crystal  system  method  remark  result
clean TiSi2(001) with the C54 structure  reaction Ru(EtCp)(NC4H4) → Ru(EtCp)* + NC4H4* (Ru(EtCp)(NC4H4) = (ethylcyclopentadienyl)(pyrrolyl)ruthenium), 1.57 nm² cell  r2SCAN+rVV10  this method missed its lab check on barriers; a higher saddle may lie on the way; the adsorbed molecule has a nearly broken bond; the slab has a lower form  activation energy from the adsorbed state 0.55 eV
ferroelectric o-phase (Pca21) Hf0.5Zr0.5O2 (001) layer between two grounded W (110) contacts  8 cation planes thick, ordered alloy, bcc W strained to fit the film, abrupt single-domain model, polarization counted from cubic fluorite, with Y in place of all the outermost cations and 1/2 O removed for each outermost cation at its top interface, polarized toward the top interface  r2SCAN+rVV10  not checked against measurements  out-of-plane polarization at the film center normalized to the bulk value 91 %
free pair of neutral potassium and lutetium atoms  lowest electronic state found, relative to the separate atoms  scalar-relativistic r2SCAN  not checked against measurements  interaction potential at an internuclear distance of 2.2 Å 2.229 eV; interaction potential at an internuclear distance of 2.4 Å 1.143 eV; interaction potential at an internuclear distance of 2.6 Å 0.516 eV; interaction potential at an internuclear distance of 2.8 Å 0.154 eV; interaction potential at an internuclear distance of 3 Å -0.034 eV; interaction potential at an internuclear distance of 3.25 Å -0.103 eV
a-SiO2 (4.1 OH/nm²)  MoF6 adsorbed on a full inhibitor layer of (dimethylamino)trimethylsilane (bound by SiMe3(NMe2) + H* → SiC3H9* + C2H7N; 2.8 per nm²), less one molecule per cell,, 1.45 nm² cell  rev-vdW-DF2//r2SCAN+rVV10  not checked against measurements; one patch of a glass that a learned potential made; the slab has a lower form  molecular adsorption energy, E(surface + molecule) − E(surface) − E(molecule) -0.32 eV
amorphous In-Ga-Zn oxide (In:Ga:Zn = 2:2:1)  Zn atom (bonded to 5 O at 1.90 to 2.47 Å), defect-free, quenched sample 6  DFT (r2SCAN)  such values missed their lab check; a learned potential made the glass; the sign means little, as η is near 1  C_Q (e²qQ/h) of ⁶⁷Zn 31.1 MHz; ηQ 0.93
Si2H6 adsorbed on Rh(111) precovered with 9.9 Si per nm²  1.01 nm² cell  rev-vdW-DF2  -  Bader net charge Q_ads -0.04 e; adsorption-induced work function change -0.10 eV; maximum harmonic vibrational wavenumber of the adsorbate 2155 1/cm
aqueous H2O2 oxidation of the Ge–H bond in the SiGe model cluster Ge(SiH3)F2–H  3 further explicit waters, etchant at 1 mol/L, multistep oxidation  r2SCAN-D4/SMD//B3LYP-D4  this method missed its lab check; the change with temperature is unreliable; ωB97M-V's barriers for Ge and SiGe are far above those from measured etch rates  log10 of the Eyring rate constant per bond (s⁻¹) at 80 °C and 1 M etchant -0.8
an O vacancy near the interface of amorphous HfO2 on amorphous In3GaZn2O8  4.3 Å into the amorphous HfO2 from interface 2, at a site bonded to 3 Hf, Fermi level at the VBM of amorphous In3GaZn2O8, against O2 molecules  hybrid DFT (HSE06)  one site in one model; not checked against measurements  defect formation energy in charge state 0 6.62 eV